First-principles data

HISS gives Ag2CdHfS2Te2 in Fmm2 (remark: doubtful) a me* of 0.72 m0.
WC predicts that YAlPAs in P3m1 has a me* of 0.15 m0.
DFT-PBEsol predicts that CsHgF in P4/nmm has a me* of 0.20 m0.
DFT-r2SCAN gives AlCa3FO4 in I4/mcm a me* of 0.49 m0.
r²SCAN+rVV10 predicts that K2Mg2SbBi in P4mm has a me* of 0.13 m0.
DFT-PBEsol gives CsPbRbS4Th in P2/m a me* of 0.71 m0.
DFT-PBEsol gives K2LiIrBr6 (potassium lithium iridium bromide) in P-3m1 a me* of 0.88 m0.
DFT-PBEsol predicts that RbBrCl2 in P63/mmc has a me* of 1.26 m0.
LDA (VWN) gives cubic perovskite CsF3Hg in Pm-3m (-3.6% (111) biaxial strain) a me* of 0.31 m0.
DFT-r2SCAN predicts that Cd2Zn2SSe3 in P3m1 has a me* of 0.13 m0.
mBJ predicts that NaBe4As3 in P4/mmm has a me* of 0.45 m0.
DFT-PBEsol predicts that K2H2S in C2/c has a me* of 0.71 m0.
r²SCAN+SOC predicts that Cs4H3F in I4/mmm has a me* of 0.55 m0.
DFT-r2SCAN gives Hg2PbS2Te2Zn in Pmm2 (remark: doubtful: the gap is so narrow that the bands may be inverted) a me* of 0.23 m0.
DFT-PBEsol gives double perovskite Br6Cs2LuNa a me* of 0.30 m0.
DFT-r2SCAN predicts that Al2SSe2 in Cc has a me* of 0.27 m0.
r²SCAN+D3(BJ) predicts that BaO8SrTe2 in R-3 has a me* of 0.50 m0.
DFT-r2SCAN gives Cs3RbSe2 in P-4m2 a me* of 0.34 m0.
SG4 predicts that CsYO2 in R-3m has a me* of 0.46 m0.
BLYP predicts that Ga2AlP2As in I-4m2 has a me* of 0.13 m0.
rev-vdW-DF2 predicts that Ga4SSe3 in P63mc has a me* of 0.14 m0.
DFT-r2SCAN predicts that Cd5ZnSe3Te3 in P3m1 has a me* of 0.10 m0.
DFT-r2SCAN gives CdCl6KRbSn in R3 a me* of 0.43 m0.
TASK predicts that Cd4SSeTe2 in R3m has a me* of 0.16 m0.
N12 gives MgAc2O4 (magnesium actinium oxide) in I4/mmm a me* of 0.50 m0.
DFT-HSE06 gives ZrMn2O6 (zirconium manganese oxide) in P-31m (remark: not the ground state; doubtful) a me* of 1.08 m0.
DFT-PBEsol gives Cs2Au2TiS4 (cesium gold titanium sulfide) in C222 a me* of 0.58 m0.
DFT (LDA) gives Br4CaPb3Te2 in Pm a me* of 0.37 m0.
DFT-r2SCAN gives MgMoO4 (magnesium molybdenum oxide) in Cmcm (remark: doubtful) a me* of 3.13 m0.
optB86b-vdW predicts that CaThF6 (calcium thorium fluoride) in Fm-3m has a me* of 0.66 m0.
DFT (LDA) predicts that Cs2LaBiS4 in P2/m has a me* of 0.38 m0.
DFT (LDA) predicts that AgO3S in P21/m has a me* of 0.91 m0.